Simulation summary

Q: What does transition-state theory on HSE06-D3(BJ)//r²SCAN+rVV10 give for the reaction O-[C3H9Si]* + SiH2I2 → O-SiH2I* + [C3H9Si]I at a full inhibitor layer of (dimethylamino)trimethylsilane (bound by SiMe3(NMe2) + H* → SiC3H9* + C2H7N; 2.8 per nm²), less one molecule per cell, on amorphous SiO2 with 4.1 OH per nm² (1.45 nm² cell, gas at 10 Pa) (remark: not checked against measurements; one patch of a glass that a learned potential made; the slab has a lower form; with estimated vibrations)?
A: The log10 of the surface reaction rate constant relative to the adsorbed state, k in s⁻¹, T = 400 °C is -5.7.

Q: What does transition-state theory on rev-vdW-DF2//r²SCAN+rVV10 give for the reaction [C4H9S]* + Ta(NtBu)(NMe2)3 → NMe2* + [C4H9S]Ta(NtBu)(NMe2)2* (Ta(NtBu)(NMe2)3 = (tert-butylimido)tris(dimethylamido)tantalum) at a full inhibitor layer of butanethiol (bound by BuSH → C4H9S* + ½ H2; 6.1 per nm²), less one molecule per cell, on bare Cu(111) (1.48 nm² cell, gas at 10 Pa) (remark: not checked against measurements; a higher saddle may lie on the way; a surface atom is drawn up, over an unknown barrier; an inhibitor lifts off the surface, over an unknown barrier; an unconfirmed saddle; includes a rearrangement of the surface; the top may be a constrained point on the way into the layer; with estimated vibrations)?
A: The log10 of the surface reaction rate constant relative to the adsorbed state, k in s⁻¹, T = 250 °C is -11.7.